Compound, Symmetry, Case, Functional, Remark, Electron affinity [eV], measured
ordered PtS1.5Se0.5, -, "Vac_S^× (site 1 of 3) in a sheet, 36-atom cell", DFT-PBEsol, doubtful, 4.89, -
ordered GaTe0.5S0.5, -, isolated sheet, HSEsol, doubtful, 3.59, -
K2CdSnS4, I-42m, "(001) surface, 13.4 Å film", HSE12s, -, 5.34, -
(11-20) KInSbH surface, R3m, 13.6 Å film, DFT-HSE06, -, 2.55, -
(11-20) ZnSe surface, R3m, 4.0 Å film, DFT-r2SCAN, -, 3.04, ZnSe (F-43m): electron affinity = 3.9 eV
ordered In0.75Ga0.25Te0.25Se0.75, Pm, "isolated sheet, 1 layer", rev-vdW-DF2, doubtful, 4.34, -
CsCrTe2, R-3m, "(11-20) surface, 8.3 Å film", DFT-HSE06, -, 3.26, -
(010) ordered InGa0.5Al0.5S3 surface, C2/c, 7.8 Å film, HSE03, -, 4.73, -
Ta4SiSe8, F-43m, "(001) surface, 10.3 Å film", r²SCAN+SOC, -, 4.17, -
(110) Lu2Ge2O7 surface, C2/m, 10.7 Å film, vdW-DF2, -, 3.55, -
Hf3S3Se2Te, -, "neutral Te-on-S antisite in a sheet, 36-atom cell", DFT-HSE06, doubtful, 4.80, -
RbLiCl2, P4/nmm, "(100) surface, 11.8 Å film", DFT-HSE06, -, 1.23, -